Simulation summary

Calculations on the reaction C2H5* + H* → C2H6(g) (recombinative desorption) at two bonded surface atoms (In-C2H5 and As-H) on otherwise clean InAs(110) (1.57 nm² cell) with r²SCAN+rVV10 yield a zero-point correction to the activation barrier of -0.07 eV and a zero-point correction to the reaction energy (to the separated products) of 0.08 eV.

Calculations on the reaction O-Sb(OEt)2* + Se(SiMe3)2 → O-Sb(OEt)(Se(SiMe3))* + SiMe3(OEt) (ligand swap with a co-reactant; following O-H* + Sb(OEt)3 → O-Sb(OEt)2* + EtOH; the grafted Sb is bonded to one O of the surface) on low-cristobalite SiO2(101) with 4.9 single silanol groups per square nanometre (1.63 nm² cell) with r²SCAN+rVV10 yield a zero-point correction to the activation barrier (from the adsorbed state) of -0.01 eV, a zero-point correction to the transition-state energy (relative to the separated reactants) of -0.01 eV, a zero-point correction to the adsorption energy before reaction of 0.00 eV and a zero-point correction to the reaction energy (from the separated reactants to the separated products) of 0.01 eV.

Calculations on the etch step (*Ge)(*Si)SiCl2 + HCl(g) → (*Si)SiCl3 + *GeH (HCl breaking the Si-Ge back bond; once the site has reacted with 1 Cl2) on Si0.5Ge0.5(100)-(2×1), with one Cl on each dimer atom (1.22 nm² cell) with r²SCAN+rVV10 (remark: includes the strain of a crowded layer; one random arrangement of the alloy; other bonds change too) yield a zero-point correction to the activation barrier (from the adsorbed state) of -0.09 eV and a zero-point correction to the transition-state energy (relative to the separated reactants) of -0.06 eV.

With r²SCAN+rVV10, we obtain for the reaction RuO4 → RuO3* + O* (dissociative adsorption) on clean (111) surface of Ir (1.02 nm² cell) a zero-point correction to the activation barrier (from the adsorbed state) of -0.02 eV, a zero-point correction to the transition-state energy (relative to the separated reactants) of -0.01 eV, a zero-point correction to the adsorption energy before reaction of 0.01 eV and a zero-point correction to the reaction energy (from the separated reactants to the product) of -0.01 eV.

Calculations on the etch step *OH + *OH → *O + H2O(g) (H2O forming from OH and a neighbouring OH; once the site has reacted with 2 HCl) on bare rutile-phase TiO2(110) slab (1.15 nm² cell) with r²SCAN+rVV10 (remark: sensitive to the slab's thickness; the initial surface may have a lower form) yield a zero-point correction to the activation barrier of -0.10 eV and a zero-point correction to the reaction energy (to the separated products) of -0.07 eV.

With r²SCAN+rVV10, we obtain for the reaction N-GaEt2* + N2H4 → N-GaEt(NHNH2)* + C2H6 (co-reactant's ligand exchange; following N-H* + GaEt3 → N-GaEt2* + C2H6; the grafted Ga is bonded to one N and one NH2 of the surface) on β-Si3N4(0001) with 6.0 NH2 and 6.0 NH per nm² (1.50 nm² cell) a zero-point correction to the activation barrier (from the adsorbed state) of -0.16 eV, a zero-point correction to the transition-state energy (relative to the separated reactants) of -0.13 eV, a zero-point correction to the adsorption energy before reaction of 0.03 eV and a zero-point correction to the reaction energy (from the separated reactants to the separated products) of 0.01 eV.

Calculations on the reaction H* + H* → H2(g) (recombinative desorption) at two bonded surface atoms (Ga-H and As-H) on otherwise bare GaAs(110) surface under −3.0% biaxial strain (1.27 nm² cell) with r²SCAN+rVV10 yield a zero-point correction to the activation barrier of -0.08 eV and a zero-point correction to the reaction energy (to the separated products) of -0.12 eV.

Calculations on the reaction C3H8(g) → CH(CH3)2* + H* (dissociative adsorption; CH(CH3)2 goes to the Ga atom and H to the N atom) at two bonded surface atoms (bare Ga and bare N) on clean GaN(11-20) (1.14 nm² cell) with r²SCAN+rVV10 yield a zero-point correction to the activation barrier (from the adsorbed state) of -0.13 eV, a zero-point correction to the transition-state energy (relative to the separated reactants) of -0.11 eV, a zero-point correction to the adsorption energy before reaction of 0.02 eV and a zero-point correction to the reaction energy (from the separated reactants to the product) of 0.01 eV.

With r²SCAN+rVV10, we obtain for the ligand transfer F* + TiCl4 → Cl* + TiFCl3, which hands Cl to a top Ca atom (originally bonded to 7 F) on (111) CaF2 surface (1.52 nm² cell) a zero-point correction to the activation barrier (from the adsorbed state) of 0.01 eV, a zero-point correction to the transition-state energy (relative to the separated reactants) of 0.04 eV, a zero-point correction to the adsorption energy before reaction of 0.03 eV and a zero-point correction to the reaction energy (from the separated reactants to the separated products) of 0.01 eV.

Calculations on the ligand transfer F* + HCOOH → HCOO* + HF, which hands HCOO to a top Hf atom (originally bonded to 6 F) on amorphous HfF4 (1.39 nm² cell) with r²SCAN+rVV10 (remark: one site of one small amorphous model) yield a zero-point correction to the activation barrier (from the adsorbed state) of -0.10 eV, a zero-point correction to the transition-state energy (relative to the separated reactants) of -0.02 eV, a zero-point correction to the adsorption energy before reaction of 0.08 eV and a zero-point correction to the reaction energy (from the separated reactants to the separated products) of -0.06 eV.

Calculations on the reaction Cl* + H* → HCl(g) (recombinative desorption) at two bonded surface atoms (Al-Cl and As-H) on AlAs(110) slab, otherwise clean (1.36 nm² cell) with r²SCAN+rVV10 yield a zero-point correction to the activation barrier of -0.11 eV and a zero-point correction to the reaction energy (to the separated products) of -0.06 eV.

Calculations on the reaction InMe2* → InMe* + Me* (further dissociation; following InMe3 → InMe2* + Me*; the grafted In is bonded to two Ge of the surface) on bare Ge(100), with buckled dimers (p(2×2)) (1.28 nm² cell) with r²SCAN+rVV10 yield a zero-point correction to the activation barrier of -0.02 eV and a zero-point correction to the reaction energy of 0.02 eV.

Calculations on the reaction O-H* + GeH4 → O-GeH3* + H2 (first ligand exchange) on hydroxylated α-Al2O3(0001), with 15.3 bridging OH per nm² (1.37 nm² cell) with r²SCAN+rVV10 yield a zero-point correction to the activation barrier (from the adsorbed state) of -0.06 eV, a zero-point correction to the transition-state energy (relative to the separated reactants) of -0.03 eV, a zero-point correction to the adsorption energy before reaction of 0.03 eV and a zero-point correction to the reaction energy (from the separated reactants to the separated products) of -0.16 eV.

Calculations on the reaction AlCl3 → AlCl2* + Cl* (dissociative adsorption) on clean (111) surface of Al (1.10 nm² cell) with r²SCAN+rVV10 yield a zero-point correction to the activation barrier (from the adsorbed state) of -0.02 eV, a zero-point correction to the transition-state energy (relative to the separated reactants) of -0.02 eV, a zero-point correction to the adsorption energy before reaction of 0.00 eV and a zero-point correction to the reaction energy (from the separated reactants to the product) of -0.01 eV.

Calculations on the reaction H(g) + F* → HF(g) (abstraction by a radical) at a surface Si atom at a step's edge on otherwise H-passivated 4H-SiC(000-1) surface with bilayer-high steps (a neighbouring Si bears H, 2.62 nm² cell) with r²SCAN+rVV10 yield a zero-point correction to the activation barrier (from the adsorbed state) of 0.01 eV, a zero-point correction to the transition-state energy (relative to the separated reactants) of 0.03 eV and a zero-point correction to the adsorption energy before reaction of 0.02 eV.

With r²SCAN+rVV10, we obtain for the etch step (*Si)2(*SiH)Si• + HBr(g) → (*Si)2(*SiH)SiBr + H(g) (the dangling bond taking Br from HBr) on H/Si(100)-(2×1) with H-Si-Si-H dimers (1.18 nm² cell) a zero-point correction to the activation barrier (from the adsorbed state) of -0.09 eV, a zero-point correction to the transition-state energy (relative to the separated reactants) of -0.12 eV, a zero-point correction to the adsorption energy before reaction of -0.03 eV and a zero-point correction to the reaction energy (from the separated reactants to the separated products) of -0.13 eV.

Calculations on the etch step SOCl2(g) → Cl (on 1 Ga) + SOCl (on 1 P) (SOCl2 breaking its S-Cl bond) on pristine GaP(110) surface (1.25 nm² cell) with r²SCAN+rVV10 yield a zero-point correction to the activation barrier (from the adsorbed state) of -0.01 eV, a zero-point correction to the transition-state energy (relative to the separated reactants) of 0.00 eV, a zero-point correction to the adsorption energy before reaction of 0.01 eV and a zero-point correction to the reaction energy (from the separated reactants to the product) of 0.02 eV.

Calculations on the reaction SiH3(NiPr2) → SiH3* + NiPr2* (dissociative adsorption) on bare W(110) (1.13 nm² cell) with r²SCAN+rVV10 yield a zero-point correction to the activation barrier (from the adsorbed state) of -0.02 eV, a zero-point correction to the transition-state energy (relative to the separated reactants) of -0.09 eV, a zero-point correction to the adsorption energy before reaction of -0.07 eV and a zero-point correction to the reaction energy (from the separated reactants to the product) of -0.08 eV.

With r²SCAN+rVV10, we obtain for the ligand transfer F* + GeCl4 → Cl* + GeFCl3, which hands Cl to a top Hf atom (originally bonded to 5 F and 1 O) on a-HfO2 surface, F surface density 6.7 nm⁻² (1.19 nm² cell) (remark: one patch of a glass that a learned potential made; the surface is metastable, as it has a lower form) a zero-point correction to the activation barrier (from the adsorbed state) of 0.00 eV, a zero-point correction to the transition-state energy (relative to the separated reactants) of 0.02 eV, a zero-point correction to the adsorption energy before reaction of 0.02 eV and a zero-point correction to the reaction energy (from the separated reactants to the separated products) of 0.00 eV.

With r²SCAN+rVV10, we obtain for the reaction SiH4(g) → SiH3* + H* (dissociative adsorption; SiH3 goes to the Ga atom and H to the Sb atom) at two bonded surface atoms (bare Ga and bare Sb) on clean GaSb(110) surface (1.58 nm² cell) a zero-point correction to the activation barrier (from the adsorbed state) of -0.08 eV, a zero-point correction to the transition-state energy (relative to the separated reactants) of -0.05 eV, a zero-point correction to the adsorption energy before reaction of 0.03 eV and a zero-point correction to the reaction energy (from the separated reactants to the product) of -0.02 eV.

With r²SCAN+rVV10, we obtain for the reaction H2 → H* + H* (dissociative adsorption) on clean (0001) surface of Re (1.05 nm² cell) a zero-point correction to the activation barrier (from the adsorbed state) of -0.09 eV, a zero-point correction to the transition-state energy (relative to the separated reactants) of -0.01 eV, a zero-point correction to the adsorption energy before reaction of 0.09 eV and a zero-point correction to the reaction energy (from the separated reactants to the product) of 0.10 eV.

With r²SCAN+rVV10, we obtain for the reaction In (adatom) + Ge (top layer) → In (top layer) + Ge (adatom) (an adatom's exchange into the top layer) on clean Ge(001)-2×1 (2.56 nm² cell) a zero-point correction to the activation barrier of -0.02 eV and a zero-point correction to the reaction energy of 0.00 eV.

Calculations on the ligand transfer F* + Al(C2H5)3 → C2H5* + AlF(C2H5)2, which hands C2H5 to a top Ga atom (originally bonded to 5 F) on GaF3(01-12), fivefold site (2.01 nm² cell) with r²SCAN+rVV10 yield a zero-point correction to the activation barrier (from the adsorbed state) of -0.02 eV, a zero-point correction to the transition-state energy (relative to the separated reactants) of 0.00 eV, a zero-point correction to the adsorption energy before reaction of 0.03 eV and a zero-point correction to the reaction energy (from the separated reactants to the separated products) of 0.02 eV.

Calculations on the etch step XeF2(g) → F (on 1 Zn) + XeF (on 1 S) (XeF2 breaking its Xe-F bond) on bare zinc-blende ZnS(110) (1.22 nm² cell) with r²SCAN+rVV10 yield a zero-point correction to the activation barrier (from the adsorbed state) of -0.02 eV, a zero-point correction to the transition-state energy (relative to the separated reactants) of 0.00 eV, a zero-point correction to the adsorption energy before reaction of 0.01 eV and a zero-point correction to the reaction energy (from the separated reactants to the product) of 0.01 eV.

Calculations on the reaction O-Zr(NEt2)3* + H2O → O-Zr(NEt2)2(OH)* + HNEt2 (co-reactant's ligand exchange; following O-H* + Zr(NEt2)4 → O-Zr(NEt2)3* + HNEt2; the grafted Zr is bonded to two O of the surface) on hydroxylated ZrO2(-111) of the monoclinic phase, with 4.5 bridging OH groups per nm² (1.33 nm² cell) with r²SCAN+rVV10 yield a zero-point correction to the activation barrier (from the adsorbed state) of -0.12 eV, a zero-point correction to the transition-state energy (relative to the separated reactants) of 0.00 eV and a zero-point correction to the adsorption energy before reaction of 0.12 eV.

With r²SCAN+rVV10, we obtain for the reaction AlMe2* → AlMe* + Me* (further dissociation; following AlMe3 → AlMe2* + Me*; the grafted Al is bonded to three Pt of the surface) on clean (111) surface of Pt (1.07 nm² cell) (remark: a ligand had already left the adsorbed group, unlike in the equation; its electronic state is in doubt; the starting fragment isn't quite the equation's; the starting surface has a lower form) a zero-point correction to the activation barrier (from the start of the path) of -0.02 eV.

With r²SCAN+rVV10, we obtain for the reaction O-H* + SiMe3(NHSiMe3) → O-SiMe3* + SiMe3(NH2) (first ligand exchange) on a-InGaZnO4 at a surface coverage of 6.9 OH/nm² (1.16 nm² cell) (remark: one patch of a glass that a learned potential made) a zero-point correction to the activation barrier (from the adsorbed state) of 0.05 eV, a zero-point correction to the transition-state energy (relative to the separated reactants) of 0.08 eV, a zero-point correction to the adsorption energy before reaction of 0.03 eV and a zero-point correction to the reaction energy (from the separated reactants to the separated products) of 0.00 eV.

Calculations on the reaction GaCH3(g) + NH2* → NH(GaH(CH3))* (insertion in a surface bond) at a surface In atom on InN(0001) with H background coverage around the reaction site (H on three top atoms in four, a neighbouring In bears H, 1.30 nm² cell) with r²SCAN+rVV10 (remark: its electronic state is in doubt; the path was followed in a higher electronic state; the surface has already gained unpaired spins; the surface rearranged as it relaxed) yield a zero-point correction to the activation barrier (from the adsorbed state) of -0.23 eV and a zero-point correction to the adsorption energy before reaction of 0.13 eV.

With r²SCAN+rVV10, we obtain for the reaction OH* + N2H4 → NHNH2* + H2O (surface group's replacement) on bixbyite In2O3(111) with a bridging hydroxyl coverage of 3.4 OH/nm² (1.78 nm² cell) a zero-point correction to the activation barrier (from the adsorbed state) of -0.05 eV, a zero-point correction to the transition-state energy (relative to the separated reactants) of 0.04 eV, a zero-point correction to the adsorption energy before reaction of 0.10 eV and a zero-point correction to the reaction energy (from the separated reactants to the separated products) of -0.03 eV.

With r²SCAN+rVV10, we obtain for the ligand transfer F* + AlCl(CH3)2 → Cl* + AlF(CH3)2, which hands Cl to a top Sc atom (originally bonded to 6 F) on ScF3(100) surface at a six-coordinate site (1.62 nm² cell) a zero-point correction to the activation barrier (from the adsorbed state) of -0.02 eV, a zero-point correction to the transition-state energy (relative to the separated reactants) of 0.07 eV, a zero-point correction to the adsorption energy before reaction of 0.09 eV and a zero-point correction to the reaction energy (from the separated reactants to the separated products) of 0.01 eV.

Calculations on the etch step (*NH)(*O)Si(OH)2 + H2O(g) → (*NH)Si(OH)3 + *OH (H2O breaking the Si-O back bond, with a neighbouring group of the surface as the proton's relay; once the site has reacted with 1 H2O) on amorphous Si2N2O surface with 1.7 NH2/nm², 3.4 OH/nm² and 3.4 NH/nm² (at the Si that starts bonded to O at 1.62, O at 1.63, O at 1.66 and N at 1.71 Å, whose 1.66 Å bond breaks, 1.18 nm² cell) with r²SCAN+rVV10 (remark: one patch of a glass that a learned potential made; one site of one small amorphous model; the surface is metastable, as it has a lower form) yield a zero-point correction to the activation barrier (from the adsorbed state) of -0.04 eV, a zero-point correction to the transition-state energy (relative to the separated reactants) of 0.05 eV and a zero-point correction to the adsorption energy before reaction of 0.09 eV.